First-principles data

1. amorphous Al2O3 with 7.2 OH per nm², reaction [C5H7O2]* + AlMe2(OiPr) → Me* + [C5H7O2]AlMe(OiPr)* (AlMe2(OiPr) = isopropoxodimethylaluminium) at a full inhibitor layer of acetylacetone (enol) (bound by Hacac + OH* → C5H7O2* + H2O; 3.6 per nm²), 1.11 nm² cell: r2SCAN+rVV10 (remark: an unconfirmed saddle; one patch of a glass that a learned potential made; the slab has a lower form) transition-state Bader charge of the reacting O atom -1.40 e, transition-state Bader charge of the reacting C atom -0.81 e
2. wurtzite GaN in P63mc, B on Ga's site, charge +1, spin 1/2, about C3v symmetry, nucleus: Ga with 4 N at 1.95 Å, 2.96 Å from the atom with the most spin: r2SCAN on HSE06 geometries (remark: the isotropic part lacks core polarization; in a test radical the isotropic part was over 25% off the all-electron value) gallium-69 contact hyperfine constant -6.85 MHz, axial hyperfine coupling constant b of ⁶⁹Ga (with A∥ = a + 2b) 0.25 MHz
3. 4H-silicon carbide, Ni interstitial, 4H polytype, charge +2, spin 1, about C3v symmetry, nucleus: Si with 4 C at 1.79 to 1.98 Å and 1 Ni at 2.15 Å, 2.15 Å from the atom with the most spin, mean of 3 alike: HSE06 (remark: the isotropic part lacks core polarization) isotropic HFCC of ²⁹Si 1.69 MHz, axial component b of the ²⁹Si hyperfine tensor (A∥ = a + 2b) 0.78 MHz
4. La-doped m-Hf0.5Zr0.5O2 (P21/c), 18.8 cat% La, with 4.69% compensating O vacancies, stress-free, one quasi-random Hf13Zr13La6O61 cell: r2SCAN+rVV10 effective coordination number (ECN) of La 6.8, average bond length of La 2.417 Å, effective coordination number (ECN) of Hf 6.4, average bond length of Hf 2.125 Å, effective coordination number (ECN) of Zr 6.2, average bond length of Zr 2.127 Å
5. amorphous InGaO_x (In/Ga = 3/1), O atom (bonded to 4 In; 3.60 Å from the defect) at an O vacancy (charge +2; the missing O was bonded to 3 In; nearest metals In at 2.3 Å, In at 2.5 Å, In at 2.6 Å, In at 2.6 Å and Ga at 3.5 Å): LAK on r2SCAN geometries (remark: such values missed their lab check; a learned potential made the glass; the sign means little, as η is near 1) C_Q(¹⁷O) -3.09 MHz
6. tetragonal molybdenum disilicide in #139, C11b structure, under a constant hydrostatic pressure of 8 GPa, in tension along [001], other stresses relaxed, stress and strain counted from the hydrostatic state: PBEsol (remark: past the first instability in r2SCAN) σ_true at 12.5% tensile strain 38.6 GPa, σ_true at 15% tensile strain 41.1 GPa, σ_true at 17.5% tensile strain 42.3 GPa, σ_true at 20% tensile strain 42.7 GPa, σ_true at 22.5% tensile strain 42.4 GPa, σ_true at 25% tensile strain 41.4 GPa
7. InGaZnO4 in the amorphous phase, Ga atom (with a share of the trapped electrons; neighbours O at 1.85, 1.93 and 1.97 Å; nearest metal Zn at 2.42 Å; 1.53 Å from the defect) at an O vacancy (charge 0; the missing O was bonded to 1 Ga and 3 Zn; nearest metals Ga at 1.5 Å, Zn at 1.5 Å, Zn at 2.6 Å, Zn at 2.7 Å and Ga at 3.6 Å): r2SCAN ΔSCF (remark: not checked against measurements; a learned potential made the glass) Ga 2p XPS binding energy shift vs. the mean over Ga atoms in the defect-free film -0.26 eV
8. antipolar orthorhombic (Pbca) ZrO2 with Y on 6.25% of the cation sites, compensating vacancies on 1.56% of the O sites and uncompensated vacancies on 3.12% of the O sites, stress-free, one quasi-random Zr30Y2O61 cell: r2SCAN+rVV10 Q_Bader(Y), mean 2.19 e, Q_Bader(Zr), mean 2.61 e, Q_Bader(O), mean -1.35 e
9. amorphous In-Ga oxide (In:Ga = 1:1), O atom (bonded to 2 In and 1 Ga at 1.88 to 2.16 Å), defect-free, quenched sample 2: LAK on r2SCAN geometries (remark: such values missed their lab check; a learned potential made the glass) C_Q(¹⁷O) 3.78 MHz
10. Ta(110) with a terrace Cl density of 3.3 per nm², etch step *TaCl + *Cl → TaCl2(g) (the Ta is an adatom, and takes Cl from the terrace), 1.23 nm² cell: r2SCAN+rVV10 zero-point correction to the activation barrier -0.02 eV
11. amorphous SiO2 with 4.1×10¹⁴ OH/cm², reaction O-[C3H9Si]* + WF6 → O-WF5* + [C3H9Si]F at a full inhibitor layer of (dimethylamino)trimethylsilane (bound by SiMe3(NMe2) + H* → SiC3H9* + C2H7N; 2.8 per nm²), less one molecule per cell,, 1.45 nm² cell, gas at 10 Pa: transition-state theory on optB88-vdW//r2SCAN+rVV10 (remark: not checked against measurements; one patch of a glass that a learned potential made; the slab has a lower form; with estimated vibrations) log10 of the net rate per site in s⁻¹ at 250 °C, ignoring competing reactions -15.0, log10 of the net rate per site in s⁻¹ at 400 °C, ignoring competing reactions -11.7, log10 of the net rate per site in s⁻¹ at 550 °C, ignoring competing reactions -9.6
12. a-TiO2(101) (a = anatase), initially bare, with 2.6 O per nm² each replaced by 2 F, 1.16 nm² cell: RPBE//r2SCAN+rVV10 shift of the vacuum level from the unmodified surface, relative to the potential deep in the slab 1.01 eV